Computed values

[HSE06 hybrid DFT] monoclinic HfO2 in P21/c, Sc on Hf's site next to a vacancy of O, charge 0, spin 1/2, on the O site with 3 Hf at a mean 2.08 Å, about C1 symmetry, nucleus: O with 2 Hf at 2.02 to 2.04 Å and 1 Sc at 2.12 Å, 3.65 Å from the atom with the most spin: p-projected spin magnetization within the atom's PAW sphere = 0.010 electrons
[HSE06 hybrid DFT] α-quartz silica in P3221, Ga replacing Si complexed with As replacing Si (GaSi–AsSi), charge -1, spin 1/2, about C1 symmetry, nucleus: O with 1 As at 1.69 Å and 1 Ga at 1.82 Å, 1.69 Å from the atom with the most spin (remark: this charge is never the stable one): p-projected spin magnetization within the atom's PAW sphere = 0.024 electrons